DFT results

At the r2SCAN level, tetragonal SrMgGa₃ (I4̄m2, #119) (lattice parameters set to SrMgAl₃ values) (remark: without LO-TO splitting) shows a highest-frequency Γ mode without LO–TO splitting of 227 1/cm.
At the TASK level, BaSr3C8 (C2) (remark: doubtful) shows a harmonic average of the effective mass of holes over crystal directions of 4.390 m₀.
According to PBEsol, Mn2FeCo3Si6 (C2/m) has a polycrystalline longitudinal sound velocity of 7.449 km s⁻¹, a polycrystalline shear wave velocity of 3.821 km s⁻¹ and a Debye temperature ΘD from the average sound velocity of 584.6 K.
At the LDA level, orthorhombic K₂PtO₂ (Cmc2₁, #36) (remark: doubtful) shows a harmonic average of the effective mass of holes over crystal directions of 2.198 m₀.
At the PBEsol level, cubic InMgBi (F4̄3m, #216) (pressurized to 3 GPa) shows a minimum optical phonon frequency ω_min at the Γ point (imaginary modes negative) of 108.8 1/cm.
According to PBEsol+DMFT, La2Rh4FeNiB2 (I4/mmm) has a largest persistent d-electron local moment in the paramagnet of 2.034 μ_B and a largest instantaneous d-electron local moment of 2.376 μ_B.
At the MACE-MPA-0 (machine-learned potential) level, ScHf3Ta2 (P-62m) shows an average volume per atom of 21 Å3/atom.
According to LDA, tetragonal ZnSeO₄ (I4₁/a, #88) has an average volume per atom of 11 Å3/atom.
According to HSE06, orthorhombic Ga₅BP₆ (Pmm2, #25) (lattice parameters set to Ga₅BAs₆ values) has a calculated electronic band gap of 1.9 eV.
According to r2SCAN, trigonal Rh₃CoGa₂ (P3̄m1, #164) has a density ρ of 10.56 g/cm³, an average nearest-neighbor distance of 2.557 Å, a lattice parameter along the a axis of 4.215 Å, a c-axis lattice parameter of 5.181 Å and an average nearest-neighbor distance at the 14-coordinate Co site of 2.741 Å.
According to PBEsol, tetragonal Cd₂ZnS₂Te (I4̄m2, #119) has a Hill-averaged shear modulus GH of 17.12 GPa, an isotropic Young's modulus in the Voigt–Reuss–Hill (VRH) scheme of 46.74 GPa, a C11 of 90.34 GPa, a C12 of 34.11 GPa and a C13 of 50.05 GPa.
At the HSE12s level, tetragonal Nb₂CoIr (P4/mmm, #123) shows a near-Fermi-level density of states (DOS, window half-width ≈ 0.4 eV) of 0.800 states/eV per atom, a Γ-point frequency of the computational cell's topmost phonon branch of 273.8 1/cm and an energy relative to the composition-weighted average of NbIr and NbCo in their P4/mmm forms of -12.89 meV/atom.
According to HSE06, monoclinic Cu₂MgSiS₃Te (Cm, #8) has a calculated minimum direct band gap of 2.260 eV.
According to r2SCAN, hexagonal YNiSb (P6₃/mmc, #194) (remark: doubtful: the k-mesh, or the interpolation on it, may be too coarse) has a near-Fermi-level density of states (DOS, window half-width ≈ 0.2 eV) of 0.396 states/eV per atom.
According to r2SCAN+rVV10, monoclinic Sc₂Si₂Se₇ (C2/m, #12) has an average volume per atom of 26 Å3/atom.
According to HSE06, BaHfP2 (R-3m) has a minimum optical phonon frequency ω_min at the Γ point (imaginary modes negative) of 83.00 1/cm.